The point defect Sn_Ge (4-fold site) in RhLaGe3 [No. 107] (1 in 15) was studied in r²SCAN, where its energy of substitution equals 0.3 eV.
The point defect Bi_Cu in Sn3CuO4 [No. 99] (1 in 4) was studied in LDA, where its energy of substitution equals -1.1 eV.
Within PET-MAD-S 1.6 (machine-learned potential), the point defect Bi_Sn (next to 6 Au) in Sn2CuAu [No. 187] (1 in 16) is found to have an energy of substitution of 0.3 eV.
Within r²SCAN, the point defect C_N in Nb2TaN3 [No. 155] (under -1% of biaxial strain in the (0001) plane, 1 in 12) (remark: doubtful: it includes the strain energy of another functional's geometry) is found to have an energy of substitution of 1.9 eV.
Within PET-MAD-S 1.6 (machine-learned potential), the point defect Br_S in Zn3CdSeSTe2 [No. 8] (1 in 4) is found to have an energy of substitution of 0.5 eV.
Within GGA-PBEsol, Cd substituting for Al in RhCuAl4 [I422] (1 in 16) (remark: doubtful: it includes the strain energy of another functional's geometry) is found to have an energy of substitution of 0.8 eV.
Within PET-OMat-S+D3(BJ) (machine-learned potential), the point defect Fe_Al (next to 1 Al and 3 S) in Al2SeS [No. 187] (1 in 16) is found to have an energy of substitution of 2.0 eV.
The point defect Sb_S (site 1 of 2) in In2SeS [No. 160] (1 in 8) was studied in MACE-MPA-0+D3(BJ) (machine-learned potential), where its energy of substitution equals 1.7 eV.
The point defect Ag_Mg in Sn4RuMg [No. 140] (1 in 4) was studied in r²SCAN (remark: doubtful: it includes the strain energy of another functional's geometry), where its energy of substitution equals 0.7 eV.
Within GGA-PBEsol, the point defect Sc_Zr in ZrHfN2 [No. 187] (1 in 9) is found to have an energy of substitution of -0.1 eV.
Within PET-OMat-S (machine-learned potential), the point defect P_S in Ti2SeS [No. 25] (under +1.2% of biaxial strain in the (010) plane ({11-20} on the underlying hexagonal axes), 1 in 8) is found to have an energy of substitution of 0.5 eV.
Within PET-OMAD-S (machine-learned potential), the point defect As_Ge (next to 3 Ge and 1 Si) in Ge5SiC2 [No. 156] (1 in 20) is found to have an energy of substitution of 0.1 eV.